When H diffusion along the coincidence interface of Ir(111) with two sheets of graphene (graphene strained by -0.5% and -0.5% to fit a 13:16 surface-cell match at 13.9° rotation) is calculated with rev-vdW-DF2 (remark: the same calculation in r2SCAN missed its lab check; an idealized interface), the energy of the segregated solute minus that at its most stable site in bulk Ir is -1.38 eV. We ran r²SCAN ΔSCF on r²SCAN+rVV10 geometries on a C atom (in CH3; bonded to 3 H, and to Si of the surface) of reacted InMe3 (split into C2H7InO (with OH from the slab, with no bond to the surface) and CH3 (on Si)) on Si(111) with a full monolayer of OH in on-top sites (θ = 0.87 nm⁻²) (remark: not checked against measurements; an idealized termination; other products may be lower) and found that its shift in carbon 1s binding energy from that of carbon bonded to 3 H and In in trimethylindium vapour is -0.89 eV, its initial-state part of the C 1s shift relative to C bonded to 3 H and In in gaseous InMe3 is 0.65 eV and its screening part of the carbon 1s chemical shift, ref. C bound to 3 H and In in gaseous TMIn is -1.54 eV. We ran r²SCAN-D4/SMD//B3LYP-D4 with 12 explicit outer waters on the aqueous equilibrium [MoO3(OH)]⁻ + C7H6O3 ⇌ [MoO2(C7H4O3)(OH)(H2O)]⁻ (ligand, in any protonation state: salicylate) (remark: not checked against measurements, and ωB97M-V/SMD's mean absolute error on binding constants is 2.5 log units) and found that its log K value for the reaction at 25 °C is -1.8. We ran r²SCAN on As on N's site next to B on Ga's site in wurtzite GaN (P63mc) (charge +1, Cs symmetry, local vibrational mode: the 2nd highest of 7) and found that its ¹¹B→¹⁰B isotope shift of the harmonic frequency for the defect's B atom is 22.5 cm-1. We ran r²SCAN with semicore states on an O atom (bonded to 3 Ga at 1.86 to 1.95 Å) (the lower in coupling of 2 such) in amorphous In-Ga mixed oxide with a molar In-to-Ga ratio of 1:5 (defect-free, melt-quenched sample 7) (remark: such values missed their lab check; a learned potential made the glass) and found that its ¹⁷O quadrupole coupling C_Q (eQV_zz/h) is 4.96 MHz. When the SiF3-C6H5 cluster (modelling a low-k film, as deposited or after a plasma) undergoing Si-C bond cleavage by OH⁻ in water (explicit solvation by 3 further H2O, 1 mol dm⁻³ etchant, by an associative mechanism) is calculated with ωB97M-V/C-PCM//B3LYP-D4 (remark: this method missed its lab check; no saddle was found, so a constrained structure stands in for it), the activation free energy ΔG‡ from the isolated reactants to TS1 at 25 °C (H transfer with formation of the Si-O bond) is 41.0 kJ/mol. When the reaction 13/5 Ti5Si3(s) + SiH2Cl2(g) → 11/5 Ti5Si4(s) + TiCl2(s) + TiH2(s) is calculated with r²SCAN+rVV10//rev-vdW-DF2 (remark: not checked against measurements), the reaction energy (electronic) is -3.45 eV, the reaction free energy ΔG(T = 200 °C, p_i = 1 bar for each gas) is -2.25 eV, the reaction free energy ΔG(T = 300 °C, p_i = 1 bar for each gas) is -2.01 eV and the reaction free energy ΔG(T = 400 °C, p_i = 1 bar for each gas) is -1.78 eV. When the band of the wag of NH2 bonded to Mo (mixed with the torsion of NH2 bonded to Mo; one mode per cell) at the reacting site after the step N-MoF5* + NH3 → N-MoF4(NH2)* + HF (earlier: MoF6 binds at N-H and loses F as HF; one surface proton had also moved) on β-Si3N4(0001) with 6.0 NH2 and 6.0 NH per nm² (1.5 nm² cell) is calculated with r²SCAN+rVV10 (remark: such values missed their lab check in r2SCAN+rVV10; the product may have lower forms), the wave number (harmonic) is 640 cm-1. We ran PBEsol on rescaled r²SCAN geometries on O diffusing interstitially in diniobium nitride (No. 162) (remark: not checked against measurements) and found that its 3D migration energy barrier E_m without zero-point correction is 2.82 eV and its E_m for 3D diffusion (incl. r2SCAN ZPE) is 2.82 eV. We ran r²SCAN ΔSCF on HSE06 geometries on a Zr atom (bonded to 1 H at 1.81 Å and 5 O at 2.06 to 2.31 Å; bonded to the added H; 1.0 Å into the amorphous ZrO2 from the interface) at interstitial H (charge -1; 0.4 Å into the amorphous SiO2 from the interface) in a stack of ZrO2 on SiO2 (both amorphous) (remark: atoms' shifts narrowly missed their lab check; one small model of the interface; includes a wider rearrangement of the stack) and found that its change in the same atom's Zr 3d binding energy on introducing the defect is -0.51 eV. We ran RPBE//rev-vdW-DF2 on the reaction NiCp(NO)* → Ni(NO)* + (Cp)* on Ni(111) (remark: this method puts whole depositions too far uphill; a ligand is bound by another atom than usual) and found that its reaction energy relative to isolated adsorbed species, without coadsorbate interactions is 0.45 eV. When the aqueous cleavage of the Si-Si bond of SiH(OSiH3)(SiH3)-SiH3 (a cluster model of silicon's native oxide) by water (helped by H3PO4) (explicit solvation by 3 further H2O, 1 mol dm⁻³ etchant, by an associative mechanism) is calculated with r²SCAN-D4/SMD//B3LYP-D4 (remark: this method missed its lab check; in ωB97M-V/SMD it lies below a neighboring minimum, so is no barrier from that side), the free energy of the third transition state (2 hydrogen transfers) relative to the isolated reactants at 25 °C is 72.7 kJ/mol. We ran DD-PBE0 on HSE06 geometries on a Zn–C defect pair (Zn_Al–C_Al) in sapphire (aluminium oxide) (charge +3, spin 3/2, about C3 symmetry, nucleus: Zn with 3 O at 1.88 Å, part of the defect, 5.19 Å from the atom with the most spin) (remark: a state with opposed spins is lower; the ground state is unsure; the isotropic part lacks core polarization) and found that its ⁶⁷Zn isotropic hyperfine interaction A_iso is 0.02 MHz and its ⁶⁷Zn anisotropic hyperfine constant b (A∥ = a + 2b) is 0.03 MHz. When BP (F-43m) with a substitutional selenium concentration of 2.7×10²¹ cm⁻³ (6.25% of the phosphorus sublattice) (neutral dopants in a periodic supercell, undoped r2SCAN lattice parameters, without SOC) is calculated with LAK on r²SCAN geometries (remark: the same calculation in HSE06 missed its lab check), the theoretical E_g(doped) − E_g(undoped), taken between host-like band edges is -0.025 eV. We ran r²SCAN on an In atom (bonded to 4 O; to 5 O without the defect; 2.03 Å from the defect) at an O vacancy with one H 3.7 Å away (charge -1; as H on metal; the missing O was bonded to 1 In, 1 Ga and 2 Zn; the metals nearest to the vacant site are Zn at 1.6 Å, In at 2.0 Å, In at 2.2 Å, Zn at 2.3 Å and Ga at 3.0 Å) in amorphous multicomponent oxide with In, Ga and Zn cations in a mole ratio of 4:2:3 (remark: such values missed their lab check, which had only other elements; a learned potential made the glass; it may ionize in a larger cell; metals trap two of the electrons, and in HSE06 such forms are almost never as stable as charge +1) and found that its ¹¹⁵In nuclear quadrupole coupling constant (C_Q) is -79 MHz and its quadrupolar asymmetry parameter η_Q is 0.81. We ran CCSD(T)//ωB97X-D3(BJ) on the gas-phase dissociative ionization e⁻ + GaMe3(OMe2) → GaMe3⁺ + Me2O + 2 e⁻ (remark: not checked against measurements) and found that its 0 K thermochemical threshold energy is 9.25 eV. When OH adsorbed on bare anatase TiO2(001) (coverage 0.78 per nm², intact) is calculated with r²SCAN+rVV10 (remark: the real surface's reconstruction is left out; the surface is metastable, as it has a lower form; a bond of the surface opens), the Bader charge on the adsorbate (net, positive for electron loss) is -0.45 e, the adsorption-induced change in vacuum level, ΔE_vac is 0.68 eV and the absolute Hirshfeld spin moment of the adsorbate is 0.00 μB. We ran PBE0-D3(BJ)//ωB97X-D3(BJ) on the gas-phase ligand exchange PtH2(MeCp)(CH3) + AlH3 → PtH3(MeCp) + AlH2(CH3) (remark: not checked against measurements; part of the path wasn't followed, so the barrier may be higher) and found that its singlet TS enthalpy at 298 K with respect to the isolated reactants (step 1 of 2) is 12.3 kJ/mol. We ran ωB97M-V//r²SCAN+rVV10 on acetic acid adsorbed on 4H-SiC(000-1), with one H on each top C atom (molecular adsorption, coverage 1.02 nm⁻²) (remark: not checked against measurements) and found that its adsorption energy, defined as E(adsorbate/surface) − E(surface) − E(free adsorbate) is -0.32 eV. When the reaction [Ag(NO3)(H2O)3](aq) ⇌ [Ag(NO3)(OH)(H2O)]⁻(aq) + H2O + H⁺(aq) (ligand, in any protonation state: nitrate) is calculated with PBE0-D3(BJ)/SMD//B3LYP-D4 with 12 explicit outer waters (remark: the same calculation in ωB97M-V/SMD missed its lab check; the method's mean absolute error on like measurements is 2.2 log units), the acid dissociation exponent at 25 °C is 11.5. We ran r²SCAN on Os diffusion via vacancies in ditantalum nitride (No. 162) (occupying the Ta lattice site, associated with a missing Ta atom) and found that its net atomic charge of Os from Bader analysis, lowest-energy state is -0.38 e, its local magnetic moment on Os in the most stable configuration is 0 μB, its relaxation volume Ω_rel of the lowest-energy state is -6.7 Å³ and its closest Os-N contact in the lowest-energy structure is 2.06 angstrom. We ran LAK on r²SCAN geometries on an O atom (bonded to 3 In and 1 Zn; 3.41 Å from the defect) at interstitial H (charge +1; as a hydroxyl; nearest metals In at 2.5 Å, Ga at 2.6 Å, Zn at 2.6 Å, In at 2.6 Å and In at 2.7 Å) in amorphous multicomponent oxide with In, Ga and Zn cations in a mole ratio of 3:1:1 (remark: such values missed their lab check; a learned potential made the glass) and found that its ¹⁷O quadrupole coupling C_Q (eQV_zz/h) is 2.59 MHz. We ran harmonic transition-state theory on RPBE//rev-vdW-DF2 on the AlH3Cl* → AlH2Cl* + H* step on a θ-CuAl2(101) slab with mixed Al/Cu termination and found that its log10 of the forward rate constant in s⁻¹ at 200 °C is 9.9, its log10 of the forward rate constant in s⁻¹ at 300 °C is 10.4, its log10 of the forward rate constant in s⁻¹ at 400 °C is 10.8 and its base-10 logarithm of the per-site reverse rate constant in s⁻¹ at 300 °C and unit coverages is 5.8. We ran BEEF-vdW on rev-vdW-DF2 geometries on an ordered monolayer of the phosphonic acid C7H9O3P (R-PO(OH)2 → RPO3H* + ½ H2, R = benzyl) on pristine (110) facet of W (remark: this kind of calculation missed its lab check) and found that its grafting density σ with minimum energy per molecule (σ = 3.54, 4.04 or 4.72) is 3.54 molecules/nm². We ran HSE06 ΔSCF on r²SCAN geometries on a metal with a share of the trapped electrons at interstitial H (charge -1; with two electrons trapped on metals) in amorphous In-Ga mixed oxide with a molar In-to-Ga ratio of 1:2 (remark: not checked against measurements; a learned potential made the glass; some sites aren't minima in HSE06; most sites include a lasting rearrangement of the glass; most sites are probably less stable than at charge +1) and found that its site-to-site variation (1σ) in the Ga 2p core-level shift across the 19 sites where the atom in question is Ga is 0.25 eV. We ran DD-r²SCAN on a vacancy–S defect pair (Va_Ga–S_O) in β-gallia (on the 4-fold O-coordinated Ga site (mean Ga–O 1.84 Å) and the 4-fold Ga-coordinated O site (mean O–Ga 2.01 Å), magnetic moment 1 μB in the +2 charge state and 0 μB in the +1 state, metastable configuration for charges +2 and +1) (remark: it has rearranged away from the named sites; one charge is never the lowest (negative U); the same atoms are lower as another defect; the host also self-traps holes; such values missed their lab check) and found that its E_em for hole capture at q = +1 (vertical, if radiative) is 1.08 eV and its vertical excitation energy from the VBM to the defect level, initial charge state +2 is 3.81 eV. We ran rev-vdW-DF2 on the band of the O-H stretch of hydrogen-bonded OH bonded to two Hf (one mode per cell) at the reacting site after the step O-H* + ZrCl4 → O-ZrCl3* + HCl on hydroxylated monoclinic HfO2(-111), with 2.3 terminal OH and 2.3 bridging OH per nm² (1.3 nm² cell) (remark: not checked against measurements; the product may have lower forms) and found that its absolute IR intensity A per cell (E-field perpendicular to the surface) is 25 km/mol. When titanium disilicide (No. 70) (C54 structure, axes b < a < c, uniaxial compression along [100], other stresses relaxed) is calculated with r²SCAN, the lowest phonon frequency at 10% compressive strain (small-supercell wavevectors, translational modes excluded, negative if imaginary) is 2.74 THz. When the aqueous-phase hydrolysis of the Y-O linkage by water in the Y(OH)F(H2O)-OY(OH)2(H2O) cluster representing Y2O3 (hydrolytic cleavage in neat water with 3 additional explicit waters) is calculated with LC-ωPBE-D3(BJ)/SMD//B3LYP-D4 (remark: this method missed its lab check; the metal has fewer neighbors than in many solids, so may react far more easily than its film; the metal may hold too few waters; ωB97M-V's barriers on metals are below measured ones; forms with a further bridge, which can be much lower, were left out), the ΔG‡ at 25 °C (maximum rise in G from the reactants or any prior minimum) is 34.6 kJ/mol and the log10 of the reaction rate per bond in 1/s from the Eyring equation for pure water at 25 °C is 6.7. When outward diffusion of fluorine at the ε-TaN(10-11) surface with N termination (4.8 fluorine adatoms per square nanometer (4 per cell), all left on the surface but the most weakly bound, which reaches its best buried site no deeper than 2.15 Å from its best site 2.15 to 4.3 Å down) is calculated with RPBE on rescaled rev-vdW-DF2 geometries (remark: not checked against measurements; the saddle leads to a state with a displaced host atom), the overall activation barrier E_a (not ZPE-corrected) is 0.94 eV. When a Zn atom (bonded to 4 O at 1.98 to 2.02 Å) in amorphous Ga-Zn mixed oxide with a molar Ga-to-Zn ratio of 2:1 (defect-free, melt-quenched sample 7) is calculated with r²SCAN with semicore states (remark: such values missed their lab check; a learned potential made the glass), the nuclear quadrupole coupling constant C_Q of ⁶⁷Zn is 12.5 MHz. We ran r²SCAN on an O atom (bonded to 1 In and 2 Ga; 3.07 Å from the defect) at an O vacancy (charge +2; the missing O was bonded to 2 Ga and 1 Zn; nearest metals Zn at 2.2 Å, In at 2.5 Å, Ga at 2.7 Å, Ga at 3.0 Å and Zn at 3.2 Å) in amorphous multicomponent oxide with In, Ga and Zn cations in a mole ratio of 2:3:1 (remark: not checked against measurements; a learned potential made the glass; without the cell's charged background, about 0.2 eV higher per unit of positive charge; with the core hole its sign may differ) and found that its O 1s binding energy shift in the initial-state approximation, relative to the O mean in the pristine film is -0.05 eV and its ΔE_B(O 1s, initial state) with respect to the same site in the defect-free cell is 0.18 eV.